First-principles data

We ran r2SCAN+rVV10 on a shorted capacitor of polar (Pca21) Hf0.5Zr0.5O2 (001) between O-ended RuO2(100) electrodes (8 cation planes thick, ordered alloy, rutile RuO2 strained to fit the film, abrupt single-domain model, polarization counted from cubic fluorite, with 1/2 O removed and 1/2 N added for each outermost cation at its top interface, polarized toward the top interface, at the interface that the polarization points toward) (remark: not checked against measurements; an electrode reconstructed; the film became distorted at an interface; the film reconstructed here) and found that its areal density of contacts from the film's Hf to the electrode's Ru is 7.6 per nm², its shortest length of contacts from the film's Hf to the electrode's Ru is 2.70 Å, its mean length of contacts from the film's Hf to the electrode's Ru is 3.33 Å, its areal density of contacts from the film's Zr to the electrode's Ru is 7.6 per nm², its shortest length of contacts from the film's Zr to the electrode's Ru is 2.99 Å and its mean length of contacts from the film's Zr to the electrode's Ru is 3.25 Å. When the Ru/o-Hf<sub>0.5</sub>Zr<sub>0.5</sub>O<sub>2</sub>/Ru stack in short circuit ((111)-oriented Pca2_1 film, (0001)-oriented metal) (6 cation planes thick, ordered alloy, hcp Ru strained to fit the film, abrupt single-domain model, polarization counted from cubic fluorite, with W in place of the metal of the electrode's first plane at its top interface, polarized away from the top interface, at the interface that the polarization points toward) is calculated with r2SCAN+rVV10 (remark: not checked against measurements), the areal density of contacts from the film's Hf to the electrode's Ru is 13.3 per nm², the shortest length of contacts from the film's Hf to the electrode's Ru is 2.96 Å and the mean length of contacts from the film's Hf to the electrode's Ru is 3.27 Å.